Simulation summary

Formula	Space group	Case	Method	Remark	Isotropic hf interaction constant a of ⁶⁹Ga [MHz]	b(⁶⁹Ga) (axial hf term, A∥ = a + 2b) [MHz]
beta-Ga2O3	C2/m	F on O's site next to Li on Ga's site, charge +2, spin 3/2, on the Ga site with 4 O at a mean 1.84 Å and the O site with 4 Ga at a mean 2.01 Å, about Cs symmetry, nucleus: Ga with 4 O at 1.82 to 1.89 Å, 3.55 Å from the atom with the most spin, mean of 2 alike	r²SCAN on HSE06 geometries	the ground state is unsure; the isotropic part lacks core polarization; in a test radical the isotropic part was over 25% off the all-electron value	-26.3	0.44
α-gallium nitride	-	manganese-vacancy pair (Mn_Ga–V_Ga), charge +1, spin 2, about C1 symmetry, nucleus: Ga with 4 N at 1.93 to 1.97 Å, 6.1 Å from the atom with the most spin	DD-PBE0 on HSE06 geometries	a state with opposed spins is lower; the ground state is unsure; the isotropic part lacks core polarization	-22.0	0.18